Computed values

Compound & Case & Theory & Remark & Result \\
\hline
vapor-phase conversion of VCl₄ and SiH₂Cl₂ into VHCl₃ and SiHCl₃ by exchange of ligands & - & transition-state theory with Eckart tunneling on ωB97M-V//ωB97X-D3(BJ) & not checked against measurements & common logarithm of the high-pressure limiting rate coefficient in cm³ molecule⁻¹ s⁻¹ at 100 °C -28.7; common logarithm of the high-pressure limiting rate coefficient in cm³ molecule⁻¹ s⁻¹ at 200 °C -25.7; common logarithm of the high-pressure limiting rate coefficient in cm³ molecule⁻¹ s⁻¹ at 300 °C -23.7; common logarithm of the high-pressure limiting rate coefficient in cm³ molecule⁻¹ s⁻¹ at 400 °C -22.3 \\
amorphous In-Ga-Zn-O (In:Ga:Zn = 2:3:1) & Zn atom (neighbours O at 1.94, 1.99, 2.02 and 2.08 Å; nearest metal Ga at 3.08 Å; 3.8 Å from the defect) at an O vacancy (charge +2; the missing O was bonded to 1 In, 2 Ga and 1 Zn; nearest metals In at 2.0 Å, Ga at 2.0 Å, Zn at 2.2 Å, Ga at 2.4 Å and Ga at 3.4 Å) & LAK on r2SCAN geometries & such values missed their lab check; a learned potential made the glass; includes a lasting rearrangement of the glass & ⁶⁷Zn C_Q 22.5 MHz; quadrupole asymmetry parameter η 0.60 \\